Compound	Space group	Case	Functional	Remark	kL (300 K, defect conc. 1e21 cm⁻³) [W/mK]
3C-SiC	F-43m	K on C's site, charge +3, no free-carrier scattering	HSE06 (partly with r2SCAN force constants) + T-matrix and Boltzmann transport	the same calculation in r2SCAN missed its lab check on dopants that give free carriers; the defect's scattering is probably a little low; may not be converged in the phonon mesh; rough, as it's largely extrapolated to long waves; from a small supercell, whose images affect the defect strongly	71.5